Formula & Space group & System & Theory & Remark & Defect formation energy [eV] \\
\hline
SnSi₁₀C & Pm, monoclinic & neutral missing Si atom (site 7 of 10), 48-atom cell, chemical potentials of the pure elements & DFT (LDA) & doubtful: it includes the strain energy of another functional's geometry & 3.5 \\
MgZnO2 & Pmm2 & neutral O vacancy (site 2 of 6), 32-atom cell, from the pure elements & vdW-DF-cx & doubtful: it includes the strain energy of another functional's geometry & 4.5 \\
Pt₃PdSe₈ & - & neutral Pt antisite on the Pd site in a sheet, 48-atom cell, chemical potentials of the pure elements & DFT-r2SCAN & - & -0.5 \\
Nb4MoS10 & R3m & neutral S vacancy (site 1 of 10), 45-atom cell, from the pure elements & rev-vdW-DF2 & doubtful: it includes the strain energy of another functional's geometry & 2.7 \\
GaAl₅As₅Sb & Pm, monoclinic & neutral missing As atom (site 4 of 5), 48-atom cell, chemical potentials of the pure elements & DFT-r2SCAN & - & 4.6 \\
Ti₃ZnN & P6₃/mmc, hexagonal & neutral missing Ti atom, 30-atom cell, chemical potentials of the pure elements & optPBE-vdW & doubtful: it includes the strain energy of another functional's geometry & 3.0 \\
Cs2IrF6 & Fm-3m & neutral Cs vacancy, 36-atom cell, from the pure elements & DFT-r2SCAN & doubtful: the reference from which the result counts may be unsound & 4.4 \\
NbW₃S₃Se₅ & Pm, monoclinic & neutral missing Se atom (site 4 of 5), 24-atom cell, chemical potentials of the pure elements & rVV10 & - & 2.6 \\
FeCo₂ & P4/mmm, tetragonal & neutral Co antisite on the Fe site, Fe-rich environment, 24 atoms per supercell & DFT-PBEsol & - & 0.3 \\
Hf4NbC2N3 & I4mm & neutral C vacancy (next to 2 Hf and 4 Nb), 50-atom cell, from the pure elements & PET-OMAD-S (machine-learned potential) & - & 0.8 \\
MgGa2Te4 & R-3m & neutral Mg-on-Te antisite (4-fold site), 28-atom cell, from the pure elements & DFT (LDA) & doubtful: it includes the strain energy of another functional's geometry & 1.7 \\
CdHg₄Zn₃Te₈ & Cmm2, orthorhombic & neutral missing Zn atom (site 1 of 2), 32-atom cell, chemical potentials of the pure elements & TM & doubtful: it includes the strain energy of another functional's geometry & 1.6 \\
IrPd₃ & I4/mmm, tetragonal & neutral Ir antisite on the Pd site (site 1 of 2), Ir-rich environment, 32 atoms per supercell & DFT-PBEsol & - & 0.2 \\
TaPt₆Ga & P4/mmm, tetragonal & neutral Ta antisite on the Ga site, 32-atom cell, chemical potentials of the pure elements & PET-OMat-S (machine-learned potential) & - & -0.2 \\
Ta5Ga2Si & Fmmm & neutral Ga-on-Si antisite, 32-atom cell, from the pure elements & DFT-r2SCAN & - & 0.9 \\
Pd₆Sn₂P & P31m, trigonal & neutral missing Pd atom (10-fold site), 27-atom cell, chemical potentials of the pure elements & rev-vdW-DF2 & doubtful: it includes the strain energy of another functional's geometry & 0.8 \\
Zn₂InAl₃O₈ & R3̄m, rhombohedral & neutral Al antisite on the Zn site, 28-atom cell, chemical potentials of the pure elements & DFT-r2SCAN & - & -0.7 \\
ceria (cerium(IV) oxide) & - & neutral missing Ce atom, O-rich environment, 48 atoms per supercell & MACE-MPA-0+D3(BJ) (machine-learned potential) & - & 4.8 \\
Li₄Ca₃Si₂N₆ & C2/m, monoclinic & neutral N self-interstitial, 30-atom cell, chemical potentials of the pure elements & DFT-r2SCAN & - & 2.4 \\
TiRuO3 & R-3 & neutral Ti-on-Ru antisite, 40-atom cell, from the pure elements & DFT-HSE06 & doubtful: it includes the strain energy of another functional's geometry & -4.1 \\
Ag₄Zn₂Al & Cmmm, orthorhombic & neutral Zn antisite on the Al site, 28-atom cell, chemical potentials of the pure elements & DFT-HSE06 & doubtful: it includes the strain energy of another functional's geometry & 0.1 \\
KFeSSe & P2, monoclinic & neutral missing K atom (site 1 of 2), 48-atom cell, chemical potentials of the pure elements & DFT-PBEsol & - & 2.5 \\
InGa₂PAs₂ & P3m1, trigonal & neutral missing As atom (next to 4 In), 36-atom cell, chemical potentials of the pure elements & SCAN+rVV10 & doubtful: it includes the strain energy of another functional's geometry & 1.9 \\
AuCu₄In & F4̄3m, cubic & neutral Au antisite on the In site, 24-atom cell, chemical potentials of the pure elements & DFT-PBEsol & - & 0.4 \\